Simulation summary

When Y6NiBr10 (yttrium nickel bromide) (P-1) is calculated with r²SCAN+rVV10, the calculated width of the largest electronic gap close to EF is 0.718 eV and the calculated energy of the lowest unoccupied state relative to the highest occupied state is 0.718 eV.
We ran r²SCAN on substitutional chromium on the iron site (site 4 of 4) in Fe-Co-Ni compound Fe4Co5Ni7 (P2/m) (site fraction 1/8) (remark: doubtful) and found that its M_tot per cell is 50.13 Bohr magnetons.
We ran HSEsol on the (11-20) surface plane of CsY2TlSe4 (cesium yttrium thallium selenide) (P-6m2) (film thickness 8.3 Å) and found that its calculated energy gap is 2.78 eV.
When TlInTiF6 (thallium indium titanium fluoride) (Cm) is calculated with r²SCAN0, the calculated width of the largest electronic gap close to EF is 4.651 eV and the calculated energy of the lowest unoccupied state relative to the highest occupied state is 4.651 eV.
We ran rev-vdW-DF2 on a (110)-oriented film of Sc-Ag-Zn compound ScAg8Zn2 (ca. 8 Å thick, in the ordered crystal's own setting) and found that its density of states N(E) averaged over approximately EF ± 0.2 eV is 0.448 states/eV per atom.
We ran PBEsol+U+SOC on CaFe2Si2 (calcium iron silicide) (Fmmm) and found that its calculated energy gap is 0.00 eV.
We ran PBEsol on BiSr2SbO2S3 (Cm) and found that its formation enthalpy is -1.59 eV per atom.
We ran r²SCAN on GaLaTeS (Pm) and found that its cell volume per atom is 26.5 Å^3/atom.